crystal	case	theory	remark	result
V_O near the a-La$_2$O$_3$/a-SiO$_2$ interface	at a depth of 1.5 Å in amorphous La$_2$O$_3$ from interface 2, 4-fold coordinated by La	HISS	one site in one model; a nearby site is lower; a lower state of another sort isn't counted; not converged with the cell's size; a lower structure may be missing; the same calculation in HSE06 missed its lab check	+2/+1 trap level above the valence band edge of amorphous La$_2$O$_3$ 3.98 eV
V_O + 2 F near the a-La$_2$O$_3$/a-HfO$_2$ interface	within non-crystalline HfO$_2$, 0.5 Å from interface no. 1	r²SCAN	one site in one model; one charge is only metastable; the glass itself may hold the carrier; includes a wider rearrangement of the stack; its depth differs with its charge; the same calculation in HSE06 missed its lab check	+1/0 trap level above the valence band edge of amorphous La$_2$O$_3$ -0.26 eV